r2SCAN run on Na2CeBiS4 [#10] finished: m_e* along b = 0.24 m0, electron effective mass at 2° from the a axis = 0.64 m0, effective mass of electrons at an angle of 2° to the normal of the ab plane = 2.7 m0
r2SCAN run on CaPt4In6 [#187] finished: average Bader volume of Ca = 15.4 Å³, average Bader volume of Pt = 25.0 Å³, average Bader volume of In = 18.9 Å³
r2SCAN run on Mg2ZnSi [#38] finished: volume-specific absorption cross-section σ_abs/V of a small sphere in H₂O (400–700 nm) = 10 μm²/μm³, volume-specific absorption cross-section σ_abs/V of a small sphere in H₂O (700–1350 nm) = 8.3 μm²/μm³
HSE06 run on RbCoAsCl6 [#5] finished: calculated energy gap = 3.73 eV
r2SCAN run on MnAu4 [#87] (remark: metallic, and in good metals electrons carry most of the heat) finished: electronic thermal conductivity at 300 K from the Wiedemann–Franz law (PBEsol) = 180 W/mK, bulk-to-shear modulus ratio = 4.42, compressional wave velocity = 3.35 km/s, transverse sound velocity = 1.40 km/s, average sound velocity = 1.58 km/s, Θ_D = 183 K, κ_ph,min = 0.52 W/mK
r2SCAN run on PrMnB4 [#55] (remark: 4f moments left out) finished: logarithmic volume derivative of the magnetic moment = 1.93, bulk modulus (K) = 163 GPa
r²SCAN+rVV10 run on NaSrTmCl6 [#163] finished: avg. Bader charge (Na) = 0.90 e, avg. Bader charge (Sr) = 1.63 e, avg. Bader charge (Tm) = 2.13 e, avg. Bader charge (Cl) = -0.78 e
r²SCAN+rVV10 shifted to the HSE06 gap run on FrDyTe4 [#125] finished: n_⊥c (λ = 589 nm) = 4.44, c-axis refractive index at 589 nm = 2.63
r²SCAN+rVV10 run on antimony arsenide [#166] finished: bare intraband plasma frequency ħω_p = 2.12 eV, lowest plasmon energy = 17.08 eV, total solar absorptance of an opaque surface = 39 %, luminous transmittance T_lum for a 10 nm thin film = 13 %, width of the hyperbolic frequency range = 0.00 eV, mean imaginary part of the interband dielectric function from 800 to 2500 nm = 42
r2SCAN run on Y2Ni4SnGe3 [#115] finished: average Bader volume of Y = 15.3 Å³, average Bader volume of Ni = 15.0 Å³, average Bader volume of Sn = 19.6 Å³, average Bader volume of Ge = 18.3 Å³
r2SCAN run on BiSc3(BO3)4 [#155] finished: stiffness coefficient c11 = 306 GPa, stiffness coefficient c12 = 153 GPa, stiffness coefficient c13 = 106 GPa, stiffness coefficient c33 = 185 GPa, stiffness coefficient c44 = 48.2 GPa, stiffness coefficient c14 = 27.9 GPa
r2SCAN run on Sc4PtAu3 [#47] finished: width of the hyperbolic frequency range = 0.00 eV, mean imaginary part of the interband dielectric function from 800 to 2500 nm = 15